Computed values

| Crystal | Space group | System | Method | Remark | P<sub>min</sub> (q = 0), lowest principal value of the elastic dipole tensor P<sub>ij</sub> (P > 0 for expansion) [eV] | Median of the three elastic dipole tensor eigenvalues for the defect with charge 0 (positive when the crystal tends to expand) [eV] | Largest eigenvalue of the defect force-dipole tensor at charge 0 (positive when the defect expands the lattice) [eV] |
|---|---|---|---|---|---|---|---|
| InGaZnO4 | P2/m | W on In's site next to a vacancy of In, with its cations ordered, in its lowest form at each charge | DD-r²SCAN | not checked against measurements | -7.6 | -4.4 | 6.6 |